Simulation summary

When the (130) surface plane of Sr₂MnZrS₅ (Cmc2₁) (2 S termination above S) is calculated with r²SCAN, the moment within spheres of topmost atoms (Mn) is 4.01 μB.

We ran r²SCAN on the (110) surface plane of AgCrSnS₄ (Imma) (half a plane of Ag termination above S) and found that its moment within spheres of topmost atoms (Cr) is 2.67 μB.

We ran r²SCAN+U on the (010) surface plane of TiVO₄ (P2₁/c) (2 O termination above TiV) and found that its moment within spheres of topmost atoms (V) is 0.70 μB.

We ran r²SCAN on the (100) surface of BaCu2Si2O7 (Pnma) (ending in O over half a plane of Ba2Si4, 2 O and 2 O) and found that its moment within spheres of topmost atoms (Cu) is 0.62 μB.

When the (110) surface plane of VAu₂ (Immm) (VAu₂ termination above VAu₂) is calculated with r²SCAN, the moment within spheres of topmost atoms (V) is 2.36 μB.

When the (110) surface plane of AuBe5-type ZrNi₅ (half a plane of Ni termination above ZrNi₃) is calculated with r²SCAN, the moment within spheres of topmost atoms (Ni) is 0.56 μB.

We ran r²SCAN on the (001) surface plane of L10 MnPd (P4/mmm) (half a plane of Mn termination above Pd) and found that its moment within spheres of topmost atoms (Mn) is 4.28 μB.

When the (010) surface plane of C2/c FeSiO₃ clinopyroxene (FeO₂ termination above Fe) is calculated with r²SCAN+U, the moment within spheres of topmost atoms (Fe) is 3.19 μB.

We ran r²SCAN+U on the (101) surface plane of BaCrF₄ (I4/mcm) (half a plane of Cr termination above F) and found that its moment within spheres of topmost atoms (Cr) is 2.92 μB.

When the (0001) surface plane of Y₂CoRu₃ (R3̄m) (half a plane of Co termination above Y) is calculated with r²SCAN, the moment within spheres of topmost atoms (Co) is 1.77 μB.

We ran r²SCAN on the (311̄) surface plane of Bi₄FeS₇ (C2/m) (S termination above Bi) and found that its moment within spheres of topmost atoms (Fe) is 3.32 μB.

When the (100) surface of Cu2MnIn (Fm-3m) (ending in half a plane of Cu over MnIn) is calculated with r²SCAN, the moment within spheres of topmost atoms (Mn) is 3.98 μB.

We ran r²SCAN+rVV10 on the (203̄) surface plane of Mn₂TaS₆ (C2/m) (S (out of TaS₂) termination above S (out of MnS₂), MnS (out of MnS₂), TaS (out of TaS₂) and S) and found that its moment within spheres of topmost atoms (Mn) is 3.45 μB.

When the (010) surface plane of EuNi₅As₃ (Cmcm) (half a plane of Ni termination above 2 Ni and 3 As) is calculated with r²SCAN, the moment within spheres of topmost atoms (Eu) is 6.76 μB.

When the (112̄) surface plane of Ag₂NiO₂ (C2/m) (AgO termination above Ni) is calculated with r²SCAN, the moment within spheres of topmost atoms (Ni) is 0.90 μB.

When the (11-22) surface of Fe2(SeO3)3 (P63/m) (ending in O (out of SeO) over 2 O (out of 3 O), SeO, 2 Fe (out of Fe2SeO), SeO (out of Fe2SeO), O (out of 3 O), Se (out of SeO) and O) is calculated with r²SCAN+U, the moment within spheres of topmost atoms (Fe) is 3.79 μB.

When the (110) surface plane of alpha-FeSO₄ (O termination above S and 2 O) is calculated with r²SCAN+U, the moment within spheres of topmost atoms (Fe) is 3.36 μB.

We ran r²SCAN on the (10-10) surface of BiNiTeO6 (P-31c) (ending in Ni (out of NiTe) over 2 O, 2 O, Te (out of NiTe) and Bi2O4) and found that its moment within spheres of topmost atoms (Ni) is 0.80 μB.

When the (112) surface plane of DyFe₂SiC (Cmcm) (Fe termination above Si) is calculated with r²SCAN (remark: 4f moments left out), the moment within spheres of topmost atoms (Fe) is 2.11 μB.

When the (100) surface plane of BiMnSnO₆ (P4₂nm) (O termination above 2 O, BiMnSn, 2 O, O, O, 2 O, BiMnSn and 2 O) is calculated with r²SCAN, the moment within spheres of topmost atoms (Mn) is 1.80 μB.

We ran r²SCAN on the (11-20) surface of Ca4RuO6 (R-3c) (ending in Ca2O2 over Ca) and found that its moment within spheres of topmost atoms (Ru) is 1.04 μB.

We ran r²SCAN on the (101) surface plane of Pr₅GeSi₂ (I4/mcm) (half a plane of Pr termination above Pr and Si) (remark: 4f moments left out) and found that its moment within spheres of topmost atoms (Pr) is 0.31 μB.

When the (100) surface plane of In₂IrO₆ (P4₂/mnm) (O termination above 2 O) is calculated with r²SCAN, the moment within spheres of topmost atoms (Ir) is 0.21 μB.

We ran r²SCAN on the (100) surface of orthorhombic Fe3B (Pnma) (ending in Fe over B) and found that its moment within spheres of topmost atoms (Fe) is 2.86 μB.

When the (110) surface plane of Heusler Ru₂MnGa (Ru₂MnGa termination above Ru₂MnGa) is calculated with r²SCAN, the moment within spheres of topmost atoms (Mn) is 3.63 μB.

We ran r²SCAN on the (010) surface of FeCo6Al5 (Cmmm) (ending in Co2Al2 over FeCo2Al) and found that its moment within spheres of topmost atoms (Co) is 1.30 μB and its moment within spheres of topmost atoms (Fe) is 2.96 μB.

When the (100) surface of NiHfF6 (Fm-3m) (ending in half a plane of F over NiHfF4) is calculated with r²SCAN+U, the moment within spheres of topmost atoms (Ni) is 1.74 μB.

When the (10-10) surface of BiRhGeO6 (P-31c) (ending in half a plane of Bi2O4 over RhGe) is calculated with r²SCAN, the moment within spheres of topmost atoms (Rh) is 0.21 μB.

We ran r²SCAN on the (100) surface plane of CuCd₂(PO₄)₂ (P1̄) (half a plane of Cu termination above O) and found that its moment within spheres of topmost atoms (Cu) is 0.65 μB.

We ran r²SCAN+U+rVV10 on the (100) surface plane of monoclinic CoC₂O₄·2H₂O (H termination above O) and found that its moment within spheres of topmost atoms (Co) is 2.63 μB.

When the (110) surface plane of FeN (F4̄3m) (FeN termination above FeN) is calculated with r²SCAN, the moment within spheres of topmost atoms (Fe) is 2.87 μB.

When the (112̄0) surface plane of Rb₂Nb₆VCl₁₈ (R3̄) (half a plane of Cl termination above 2 Cl, Cl, Nb, half a plane of Cl and NbCl) is calculated with r²SCAN+U, the moment within spheres of topmost atoms (V) is 2.43 μB.